First-principles data

Q: What does r²SCAN+rVV10 give for cubic GaP(110) on an orthorhombic BaCO₃(001) substrate, fit 2?
A: The work of interfacial separation is 0.281 J/m², the minimum interfacial distance is 3.28 Å and the interface dipole Δ is 0.455 eV.

Q: What does r²SCAN+rVV10 with HSE06 band edges give for a tetragonal SrGa₄(101)/rhombohedral RbErO₂(0001) Schottky contact (remark: this method failed a lab check: a barrier's change between two metals on one substrate; 4f levels left out)?
A: The electron injection barrier is 4.36 eV and the hole injection barrier is 0.729 eV.

Task: estimate the r²SCAN+rVV10 with HSE06 band edges result for rhombohedral B₆As(101̄1) on top of cubic Si(110).
Answer: valence band offset E_v(film) − E_v(substrate) -1.31 eV and conduction band offset E_c(film) − E_c(substrate) 0.961 eV

Task: estimate the r²SCAN+rVV10 with HSE06 band edges result for P63/mmc Re(0001) on P-3m1 BaMg2Sb2(0001) (remark: this method failed a lab check: a barrier's change between two metals on one substrate).
Answer: electron injection barrier 0.144 eV and hole injection barrier 1.02 eV

Task: estimate the r²SCAN result for Ti₃Pd on an amorphous Al₂O₃ substrate (remark: a learned potential made the glass).
Answer: work function Φ of the detached electrode 3.58 eV and ideal work of separation with unrelaxed surfaces 3.42 J/m²

Q: What does r²SCAN give for CuNbTe2 (P21/m)?
A: The magnetization M is 0.00 μB per atom.

Task: estimate the r²SCAN+rVV10 result for cubic Rb₂S(110) on an orthorhombic CsPbBr₃(010) substrate.
Answer: work of interfacial separation 0.779 J/m², minimum interfacial distance 2.54 Å and interface dipole Δ -1.94 eV

Task: estimate the r²SCAN+rVV10 result for face-centered cubic Pt(111) on a rhombohedral B₆As(101̄1) substrate, fit 2.
Answer: minimum interfacial distance 2.12 Å and interface dipole Δ -0.0297 eV

Task: estimate the r²SCAN result for a (0 0 1)-oriented surface of monoclinic TiW₄ (C2/m).
Answer: γ_surf 3.41 J/m²

Q: What does r²SCAN+rVV10 give for rhombohedral BaTiO₃(112̄0) on a tetragonal SnO₂(100) substrate, fit 2?
A: The work of interfacial separation is 1.50 J/m², the minimum interfacial distance is 2.01 Å and the interface dipole Δ is -1.79 eV.

Task: estimate the r²SCAN+rVV10 with HSE06 band edges result for Fm-3m Ag(100) on I-42m Cu2HgSiTe4(110), fit 3 (remark: this method failed a lab check: a barrier's change between two metals on one substrate).
Answer: electron injection barrier 0.519 eV and hole injection barrier 0.175 eV

Q: What does r²SCAN+rVV10 give for cubic NaCl(100) on a cubic AlAs(100) substrate?
A: The work of interfacial separation is 0.474 J/m², the minimum interfacial distance is 2.82 Å and the interface dipole Δ is -2.38 eV.

Task: estimate the r²SCAN+rVV10 result for orthorhombic AuSn₄(010) on a cubic ScN(100) substrate (remark: this method failed a lab check: work of separation).
Answer: work of interfacial separation 0.927 J/m²

Task: estimate the r²SCAN result for tetragonal InScZr₂ (P4/mmm).
Answer: formation energy -0.29 eV per atom

Task: estimate the r²SCAN+rVV10 result for hexagonal K₃Sb(0001) on a hexagonal Al₅C₃N(0001) substrate.
Answer: work of interfacial separation 0.272 J/m², minimum interfacial distance 3.42 Å and interface dipole Δ -0.452 eV

Task: estimate the r²SCAN+rVV10 with HSE06 band edges result for rhombohedral AlF₃(0001) on top of hexagonal WS₂(0001).
Answer: valence band offset E_v(film) − E_v(substrate) -7.97 eV and conduction band offset E_c(film) − E_c(substrate) 1.27 eV